Computed values

r2SCAN predicts that Ga₂Cu₃Y (P6₃/mmc) has a lattice constant a of 4.103 Å and a lattice constant c of 13.19 Å.